Task: estimate the r2SCAN+rVV10 result for the etch step (*N)3SiF + Cl(g) → (*N)2SiClF + *N• (Cl• breaking the Si-N back bond, from the Si side) on amorphous Si3N4 surface bearing 4.3 fluorine atoms and 4.3 NH groups per square nanometer (at a site with one Si that starts bonded to F at 1.58, N at 1.73, N at 1.77 and N at 1.80 Å, whose 1.80 Å bond breaks, 1.16 nm² cell) (remark: its edge-sharing tetrahedra may be unusually reactive; one patch of a glass that a learned potential made; one site of one small amorphous model; the surface is metastable, as it has a lower form).
Answer: shift in the cell's outward dipole moment in the adsorbed-product state, referenced to the surface before the step -0.10 e Å

Q: What does r2SCAN+rVV10 give for one triplet O2 molecule in Y2Si2O7 with an amorphous structure (remark: not checked against measurements; a learned potential made the glass; the search can miss sites where the gas takes an electron or reacts; in some cells a lower path may be missing, or what the saddle joins is unconfirmed, or the barrier is only a lower bound for its path, or the gas is partly an ion, which semilocal DFT favours, or some of the gas's spin passes to the glass, or one of the path's saddles is unconfirmed, so the barrier may be too low, or the top is approximate, as no saddle converged)?
A: The 5-cell median of the bottleneck energy on the easiest permeation path through the glass, relative to the permeant in vacuum is 2.69 eV, the permeation activation energy EP including zero-point energy (highest point of the easiest path across the glass, gas-phase reference, 5-cell median) is 2.74 eV, the 5-cell median of the bottleneck energy on the easiest diffusion path through the glass, relative to the most stable site is 2.49 eV and the ZPE-corrected Ea for diffusion (energy maximum on the lowest-barrier route through the amorphous solid, relative to the deepest site, median of 5 cells) is 2.49 eV.

Q: What does LAK on r2SCAN geometries give for AlAs (F-43m) with C on 6.25% of the As sites (1.4×10²¹ cm⁻³) (periodic array of neutral dopants, at the undoped r2SCAN lattice, no spin-orbit coupling) (remark: not checked against measurements)?
A: The free holes per dopant is 1.

Q: What does ωB97M-V/SMD//B3LYP-D4 give for HF-induced cleavage of the Si-C bond of SiF3-C2H5 in water (cluster model of an as-deposited or plasma-treated low-k film) (3 further explicit waters, etchant at 1 mol/L, associative path) (remark: this method missed its lab check; the change with temperature is unreliable)?
A: The free energy of activation ΔG_act (80 °C, max. rise from reactants or any prior minimum) is 146.3 kJ/mol and the log10 of the Eyring rate constant per bond (s⁻¹) at 80 °C and 1 M etchant is -8.8.

Q: What does TASK give for an O vacancy near the interface of ZrO2/SiO2 on Si(001) (2.3 Å into the amorphous SiO2 from interface 3, the second interface of SiO2 with ZrO2, at a site bonded to 2 Si) (remark: one site in one model; shallow levels aren't counted)?
A: The stable defect charge state q from VBM to CBM of Si is 0.00 e.

Q: What does r2SCAN+rVV10 on rev-vdW-DF2 geometries give for an ordered monolayer of the aminosilane C10H17NSi (O-H* + R-SiMe2(NMe2) → O-SiMe2R* + HNMe2, R = phenyl) on hydroxylated wurtzite ZnO(0001), with 5.6 bridging OH per nm² (remark: not checked against measurements; the polar slab has an unscreened field; a small difference, which magnifies errors; at one density or more, includes a rearrangement of the surface)?
A: The grafting energy per additional molecule between grafting densities of 2.22 and 2.77 nm⁻² (negative = favourable) is -0.5 eV.

Q: What does CCSD(T) with measured sublimation enthalpies give for the reaction Pt(MeCp)(CH3)3(g) + 10 H2(g) → Pt(s) + 9 CH4(g)?
A: The ΔrH(298 K) is -9.02 eV.

Task: estimate the ωB97M-V/C-PCM//B3LYP-D4 result for the aqueous reaction Cl2 + SiH(OSiH3)3 → HCl + SiCl(OSiH3)3 (undissociated molecules at 1 mol/L in pure water, no explicit solvent) (remark: checked against only a few measurements).
Answer: ΔG at 25 °C -287.5 kJ/mol

Task: estimate the r2SCAN+rVV10 result for Ca/Ti co-doped zinc-blende Al0.67Sc0.33N (4.17% Ca and 4.17% Ti, as fractions of cation sites) (stress-free, one quasi-random Al28Sc16Ti2Ca2N48 cell) (remark: not checked against measurements).
Answer: a-axis lattice constant 4.574 Å

Q: What does LAK on r2SCAN geometries give for an O atom (bonded to 1 In and 2 Ga; to 1 In and 1 Ga without the defect; 2.64 Å from the defect) at interstitial H (charge -1; as H on metal; nearest metals Ga at 1.5 Å, Ga at 2.5 Å, Ga at 3.0 Å, Ga at 3.1 Å and Ga at 3.3 Å) in amorphous In-Ga oxide (In:Ga = 1:2) (remark: such values missed their lab check; a learned potential made the glass; usually not the lowest form at this charge)?
A: The electric quadrupole coupling constant C_Q of the O-17 nucleus is 5.13 MHz.

Task: estimate the r2SCAN meta-GGA result for Ta at the coincidence interface of Rh(111) with bcc Ta(110) (substituting on the most open Rh site, one solute atom per 0.75 nm², matched at 6:5 surface cells, rotated by 19.5°, Ta strained by -0.4% and -2.4%) (remark: not checked against measurements; an idealized interface, with no sites tried inside the Ta).
Answer: E_seg relative to a substitutional site in bulk Rh (negative if bound) 1.28 eV

Q: What does DFT (PBEsol) give for the Zn solute atom at the (110) surface of molybdenum (Mo) (Im-3m, cubic) (unreconstructed, with the step along [1-11], on the vicinal (5 4 -1) surface with terraces 11.5 Å wide, one Zn per 8.1 Å of step, with Zn in place of a top-layer Mo atom at the step's foot)?
A: The z − z(unrelaxed step edge) is -2.06 Å, the lateral offset from the unrelaxed step edge toward the lower terrace is 1.43 Å and the closest Zn-Mo contact is 2.71 Å.

Q: What does r2SCAN+rVV10 give for methanol on the bare IrO2(110) surface (coverage 0.83 per nm², intact) (remark: the thin slab distorts)?
A: The deformation energy of the substrate is 0.12 eV, the E_def(adsorbate) is 0.16 eV, the interaction energy between the distorted adsorbate and distorted surface is -2.52 eV, the nonlocal vdW term of the adsorption energy is -0.28 eV, the ΔE_ZPE on adsorption is 0.05 eV and the highest-frequency harmonic mode of the adsorbate is 3149 cm⁻¹.

Q: What does r2SCAN+rVV10 give for BCl3 adsorbate on the (110) face of fluorinated rutile GeO2, 5.6 terminal F/nm² and 5.6 bridging F/nm² (coverage 0.93 per nm², reacted: split into BFCl2 (with F from the surface, unbound) and Cl (on Ge), 1 B-Cl bond opened) (remark: not checked against measurements; depends on the slab's thickness; other products may be lower)?
A: The reactive adsorption energy relative to the gas-phase molecule (negative = exothermic) is -0.80 eV.

Task: estimate the r2SCAN on HSE06 geometries result for a B-site vacancy paired with an interstitial H atom in boron nitride (BN) (F-43m, cubic) (charge +1, spin 3/2, about C3v symmetry, nucleus: N with 4 B at 1.57 Å, 2.41 Å from the atom with the most spin, mean of 3 alike) (remark: a state with opposed spins is lower; not HSE06's ground state).
Answer: CQ(¹⁴N) 0.39 MHz and Voronoi spin population of the atom 0.062 electrons

Q: What does LAK on r2SCAN geometries give for a Zn atom (bonded to 4 O; 3.19 Å from the defect) at an O vacancy (charge +2; the missing O was bonded to 2 In, 1 Ga and 1 Zn; nearest metals In at 2.0 Å, Ga at 2.1 Å, In at 2.6 Å, Zn at 2.8 Å and Zn at 3.2 Å) in amorphous mixed oxide of indium, gallium and zinc in the atomic proportions 3:1:2 (remark: such values missed their lab check; a learned potential made the glass; includes a lasting rearrangement of the glass)?
A: The nuclear quadrupole coupling constant C_Q of ⁶⁷Zn is -11.6 MHz.

Task: estimate the rev-vdW-DF2 result for the reaction of gaseous HfI4 with 4 SiH2Cl2(g) to give solid HfSi2, 2 SiI2(g) and 8 HCl(g) (remark: this method missed its lab check, putting depositions too far uphill).
Answer: electronic energy change of the reaction, ΔE 9.02 eV, Gibbs reaction energy at 200 °C, all gases at 1 bar each 5.71 eV, Gibbs reaction energy at 300 °C, all gases at 1 bar each 5.07 eV and Gibbs reaction energy at 400 °C, all gases at 1 bar each 4.42 eV

Q: What does rev-vdW-DF2 give for subsurface interstitial H under the Rh(100) surface (the most weakly bound atom of an adsorbed layer of 15.5 H atoms/nm² (9 per cell), with the others left on the surface, most stable site up to 2.15 Å deep)?
A: The H height above the topmost atoms of the clean surface is -1.81 Å, the nearest H–Rh separation is 1.93 Å, the distance between H and its nearest H neighbour in the adsorbed layer is 3.32 Å and the Bader net atomic charge Q(H) is -0.05 e.

Q: What does LAK on r2SCAN geometries give for an O atom (bonded to 1 In, 2 Ga and 1 Zn; 3.85 Å from the defect) at interstitial H (charge -1; as a hydroxyl; nearest metals Zn at 2.4 Å, In at 2.6 Å, In at 2.7 Å, In at 3.0 Å and In at 3.3 Å) in amorphous mixed oxide of indium, gallium and zinc in the atomic proportions 4:1:1 (remark: such values missed their lab check; a learned potential made the glass; metals trap two of the electrons, and in HSE06 such forms are almost never as stable as charge +1; includes a lasting rearrangement of the glass)?
A: The electric quadrupole coupling constant C_Q of the O-17 nucleus is 3.02 MHz.

Task: estimate the PBEsol on r2SCAN+rVV10 geometries result for an unsupported 6-cation-layer (100) slab cleaved from ferroelectric o-ZrO2 (Pca21) (polar axis c, 1×2 cell, bare, doped with 2 Ga for Zr and 1 O vacancy per 51 Å² cell, dopants in the outermost cation layer) (remark: the same calculation in r2SCAN+rVV10 missed its lab check; the doped film is only metastable; the doped film is only metastable with the dopants in the middle).
Answer: Ga dopant segregation energy referenced to the mid-film position, negative for favorable segregation -1.103 eV per Ga

Q: What does r2SCAN + T-matrix give for B incorporated on the Be sublattice in bromellite (beryllium monoxide) (charge +1) (remark: not checked against measurements; the defect's scattering is probably a little low; a charged defect's resonance can depend on the cell's size)?
A: The lowest-lying phonon scattering resonance frequency, phase-shift derived, sharp or broad is 17 THz.

Q: What does r2SCAN + T-matrix and Boltzmann transport give for interstitial Si in bixbyite In2O3 (Ia-3) (charge +4, no free-carrier scattering) (remark: this method missed its lab check on dopants that give free carriers; the defect's scattering is probably a little low)?
A: The number density of defects degrading the 300 K lattice thermal conductivity by 10% is 1.3e+19 per cm³ and the number density of defects degrading the 300 K lattice thermal conductivity by 50% is 2.3e+20 per cm³.

Q: What does r2SCAN+rVV10//rev-vdW-DF2 give for the step in which adsorbed Ir(CH2CHCH2)2 and adsorbed O react to give adsorbed Ir(CH2CHCH2) and adsorbed CH2CH(CH2)O on Ir(100) (remark: this method puts whole depositions too far uphill)?
A: The energy of reaction with all species adsorbed separately is -0.05 eV.

Q: What does DD-PBE0 on HSE06 geometries give for Li incorporated on the Ga sublattice paired with an interstitial H atom in beta-gallium sesquioxide (charge 0, spin 1/2, on the Ga site with 4 O at a mean 1.84 Å, about C1 symmetry, nucleus: Ga with 6 O at 1.92 to 2.08 Å, 2.0 Å from the atom with the most spin)?
A: The Voronoi spin population of the atom is -0.006 electrons.